DFT results

Al2 In3 P4 Sb1 in Cm, neutral indium vacancy (V_In) (site 3 of 3), 30-atom simulation cell, with respect to the elemental phases / GGA-PBEsol (remark: doubtful) / defect formation energy: 3.81 eV
Ge3 Mo1 Si3 W2 in I4mm / PET-OMAD-S (machine-learned potential) / bulk modulus B_0: 194 GPa
Cd1 Se3 Zn2 in I-4m2, neutral zinc self-interstitial (Zn_i), 30-atom supercell / r2SCAN meta-GGA / calculated widest gap in the density of states around E_F: 0.840 eV / calculated energy gap between occupied and unoccupied states: 0.840 eV
B2 NiMn, platinum dopant on a manganese site (Pt_Mn), substituted fraction x = 1/16 / r2SCAN meta-GGA / density of states within about 0.4 eV of the Fermi energy: 0.460 states/eV per atom / spin polarization near E_F: -30.72 % / net μ_spin per cell: 71.5 μ_B / largest local spin magnetic moment μ_spin: 3.851 μ_B